Computed values

Q: What does r2SCAN+rVV10 give for initially bare amorphous InGaZnO4, after adsorbing 6.0 HCl per nm² (1.16 nm² cell) (remark: a rebuilt layer, which a real surface needn't reach; one patch of a glass that a learned potential made)?
A: The mean Bader charge before the modification (lifted surface Zn bonded to 3 Cl of the added atoms) is 1.28 e, the mean Bader charge after the modification (lifted surface Zn bonded to 3 Cl of the added atoms) is 1.21 e, the mean length of the intact back bonds to O before the modification (lifted surface Zn bonded to 3 Cl of the added atoms) is 1.895 Å and the mean length of the intact back bonds to O after the modification (lifted surface Zn bonded to 3 Cl of the added atoms) is 1.960 Å.

Task: estimate the r2SCAN+SOC + Boltzmann transport with a constant relaxation time result for sylvanite AuAgTe4 (geometry optimized at the r²SCAN level, axis convention b < a < c) (remark: the same calculation in r2SCAN missed its lab check on Hall coefficients for a constant mean free path; without dispersion, so weakly bound layers or chains may lie too far apart; its Fermi surface is small, so slight doping could change this greatly; it has a gap, or nearly one, in some functional, so may be no metal; so anisotropic that a polycrystal's value can lie far from the mean).
Answer: ordinary weak-field Hall coefficient at 295 K (negative if electron-like) (averaged over directions) -39.5 ×10⁻¹⁰ m³/C

Q: What does ωB97M-V/SMD//B3LYP-D4 with no outer waters give for [Fe(C3H4N2)(H2O)5]³⁺ in aqueous solution (octahedral, sextet, ligand bound by 1 ring N, protonated at ring N; ligand, in any protonation state: imidazole)?
A: The HOMO energy is -9.725 eV, the LUMO energy (may be a diffuse state) is -2.534 eV, the continuum solvation energy is -1771.1 kJ/mol and the dipole moment (about the center of mass) is 10.14 D.

Q: What does RPBE//rev-vdW-DF2 give for C2H2 adsorbed on Hf/N-terminated HfN(100) (remark: the same calculation in rev-vdW-DF2 missed its lab check; the program warned about an electronic state)?
A: The adsorption energy (negative if bound) is -1.44 eV and the formation energy (against CH4(g) and H2(g)) is 3.09 eV.

Q: What does r2SCAN+rVV10 give for a P4mm BaTiO3(001) slab between two RuO2-terminated SrRuO3(001) electrodes held at the same potential (17 cation planes thick, ending in BaO, cubic perovskite SrRuO3 strained to fit the film, abrupt single-domain model, with Ca in place of all the outermost cations at its top interface, polarized toward the top interface, at the interface that the polarization points toward) (remark: not checked against measurements)?
A: The areal density of contacts from the film's Ca to the electrode's Ru is 25.4 per nm², the shortest length of contacts from the film's Ca to the electrode's Ru is 3.37 Å, the mean length of contacts from the film's Ca to the electrode's Ru is 3.37 Å, the areal density of contacts from the film's Ca to the electrode's Sr is 6.4 per nm², the shortest length of contacts from the film's Ca to the electrode's Sr is 3.83 Å and the mean length of contacts from the film's Ca to the electrode's Sr is 3.83 Å.

Task: estimate the rev-vdW-DF2//r2SCAN+rVV10 result for the etch step (*N)2(*NH)Si(OCH3) + HF(g) + H2O(g) → (*N)2SiF(OCH3)···*NH2 + H2O(g) (HF adding across the Si-N back bond (to *NH), with H2O as the proton's relay) on β-Si3N4(0001) with 6.0 NH2 and 6.0 NH per nm² (1.50 nm² cell) (remark: not checked against measurements).
Answer: co-adsorption energy of both molecules before reaction (negative if bound) -1.22 eV, reaction energy (from the separated reactants to the separated products) 0.25 eV, reaction energy (from the separated reactants to the adsorbed products, before desorption) -0.22 eV and desorption energy of the gaseous product 0.48 eV

Q: What does r2SCAN+rVV10 give for an inhibitor layer of aniline (bound by aniline → C6H6N* + ½ H2) on bare Ru(0001) (1.57 nm² cell, 0.6 molecules per nm²)?
A: The work function is 4.52 eV.

Q: What does ωB97X-D3(BJ) give for gaseous AlEtCl2⁺ (doublet, cation of: dichloro(ethyl)aluminium)?
A: The zero-point energy is 1.790 eV.

Task: estimate the DFT-r2SCAN result for Ta-doped Σ5 (310)[001] symmetric tilt grain boundary of bcc Mo (one solute per 0.78 nm² of boundary area) (remark: this method missed its lab check).
Answer: segregation energy from a substitutional site in bulk Mo (negative if bound) (most stable site) 0.03 eV

Q: What does HSE06-D3(BJ)//r2SCAN+rVV10 give for the reaction La-O-H* + HfCl4 → La-O-HfCl3* + HCl (next cycle's ligand exchange; following O-H* + LaCp3 → O-La(C5H5)2* + CpH and then O-La(C5H5)2* + H2O → O-La(C5H5)(OH)* + CpH and then O-La(C5H5)(OH)* + H2O → O-La(OH)2* + CpH; the grafted La is bonded to two O and two OH of the surface) on α-cristobalite SiO2(101) with 4.9 single silanols per nm² (1.63 nm² cell) (remark: not checked against measurements; the reference surface relaxed to a lower form)?
A: The adsorption energy before reaction (negative if bound) is -2.69 eV and the reaction energy (from the separated reactants to the separated products, at the best site found) is -0.69 eV.

Task: estimate the ωB97M-V//ωB97X-D3(BJ) result for the gas-phase electron-impact dissociative ionization FeCl(CO)4 + e⁻ → Cl⁺ + Fe(CO)4 + 2e⁻ (remark: not checked against measurements; a ground state's spin is unsure).
Answer: thermochemical threshold energy at 0 K 16.23 eV

Q: What does r2SCAN+rVV10 give for Sr-Zr co-doped wurtzite GaN with 12.5% Sr and 12.5% Zr on the cation sites (zero stress, one Ga36Sr6Zr6N48 special quasirandom structure (SQS))?
A: The effective coordination number of Ga is 3.9, the mean bond length of Ga is 1.962 Å, the effective coordination number of Zr is 4.0, the mean bond length of Zr is 2.076 Å, the effective coordination number of Sr is 4.1 and the mean bond length of Sr is 2.408 Å.

Task: estimate the r2SCAN+rVV10//rev-vdW-DF2 result for CHC(CH)CH/MoSi2(10-11) (hexagonal phase, Si termination) (remark: the same calculation in rev-vdW-DF2 missed its lab check).
Answer: formation energy (against CH4(g) and H2(g)) 4.40 eV

Q: What does binary-encounter-Bethe (BEB) theory on Hartree-Fock orbitals with an ωB97M-V threshold give for gaseous Se(NHMe)2 (name: bis(methylamido)selenium) (remark: not checked against measurements)?
A: The peak total electron-impact ionization cross section is 14.1 Å² and the electron energy at the peak of the ionization cross section is 72 eV.

Task: estimate the r2SCAN-D4//ωB97X-D3(BJ) result for the gas-phase ion-pair formation e⁻ + PH2(NMe2) → PH(NMe2)⁺ + H⁻ + e⁻ (remark: not checked against measurements).
Answer: thermochemical threshold energy at 0 K 9.11 eV

Task: estimate the rev-vdW-DF2 result for the reaction Ni(CH3N(CH3)CH2C(CH3)O)(dmap)* → Ni(dmap)* + CH3N(CH3)CH2C(CH3)O* on Si-terminated NiSi2(111) (dmap: 1-dimethylamino-2-propoxide).
Answer: Ni-O distance in the transition state (breaking bond) 2.02 Å, magnitude of the transition state's imaginary frequency (rigid slab) 76 cm-1, net Bader charge on the adsorbate in the transition state -1.71 e and zero-point correction to the forward barrier -0.03 eV

Task: estimate the a mean-field microkinetic model on optB88-vdW//rev-vdW-DF2 (worse than guessing on published processes) result for thermal atomic layer deposition of iridium on the Ir(111) surface from Ir(EtCp)(cod) followed by N2H4 (doses: 10 Pa for 2 s then 100 Pa for 10 s, with 5 s purges, cod: 1,5-cyclooctadiene) (remark: this model missed its lab check; the model has no sink for the precursor's carbon, so any that stays limits growth; no growth of Ir, with solid C favoured; that may be false, as this functional puts deposition too far uphill; not yet steady).
Answer: net Ir growth per cycle (100 °C) 0.0065 atoms/nm²

Task: estimate the r2SCAN molecular dynamics result for one impact of a neutral 15 eV He atom on bare W(100) (incident along the normal, on a line that passes 0.70 Å from W at the top and 1.64 Å from W 1.5 Å below the top, slab at 0 K) (remark: not checked against measurements; one trajectory, not a mean).
Answer: kinetic energy of the reflected He 14.41 eV, share of its energy that the reflected He keeps 96.0 %, exit angle of the reflected He (from the normal) 65 degrees and scattering angle of the reflected He (from its incident direction) 115 degrees

Q: What does PBEsol (partly with r2SCAN force constants) + T-matrix and Boltzmann transport give for a P substitutional on O in monoclinic Ga2O3 (three-coordinate oxygen site (two Ga_tet neighbors), defect charge -1, P relaxed off-center, electron–phonon scattering not included, isotropic average) (remark: the same calculation in r2SCAN missed its lab check on dopants that give free carriers; the defect's scattering is probably a little low)?
A: The lattice thermal conductivity at 300 K (1e17 defects/cm³) is 17.0 W/(m K), the lattice thermal conductivity at 300 K (1e18 defects/cm³) is 16.9 W/(m K), the lattice thermal conductivity at 300 K (1e19 defects/cm³) is 16.4 W/(m K), the lattice thermal conductivity at 300 K (1e20 defects/cm³) is 13.2 W/(m K) and the lattice thermal conductivity at 300 K (1e21 defects/cm³) is 6.95 W/(m K).

Task: estimate the r2SCAN+rVV10//rev-vdW-DF2 result for the reaction dmap* + N2H4* → Hdmap* + NH2NH* on Ni(111) (Hdmap: 1-dimethylamino-2-propanol, dmap: 1-dimethylamino-2-propoxide) (remark: not checked against measurements).
Answer: reaction energy (each species adsorbed separately) 0.60 eV

Q: What does optB88-vdW//rev-vdW-DF2 give for SiH2(CH3)2/Cu(111) (remark: the same calculation in rev-vdW-DF2 missed its lab check)?
A: The adsorption energy (negative if bound) is -0.42 eV and the formation energy (against CH4(g), SiH4(g) and H2(g)) is 0.05 eV.

Q: What does r2SCAN+rVV10 give for a (111) slab in vacuum with 5 cation layers cleaved from bulk cubic HfO2 (space group P-43m) (in-plane lattice relaxed, with areas as cut, bare, held to its symmetry) (remark: not checked against measurements; keeps its phase only while its symmetry is held; the k-mesh can miss a band edge)?
A: The electron affinity (from the bulk band edge, face with the higher vacuum level) is 3.00 eV and the electron affinity (from the bulk band edge, face with the lower vacuum level) is 2.41 eV.

Q: What does r2SCAN with HSE06 band edges give for a Mo substitutional on Al in Al7BN8 (No. 8) (chemically ordered alloy, 4b site, 4 N neighbors, mean bond length 1.90 Å)?
A: The highest stable charge is 3 e and the lowest stable charge is -2 e.

Q: What does PBE0-D3(BJ)//ωB97X-D3(BJ) give for dissociative electron attachment to gas-phase TiCl2(OH) yielding TiCl(OH)⁻ + Cl (remark: not checked against measurements)?
A: The thermochemical threshold energy at 0 K is 3.99 eV.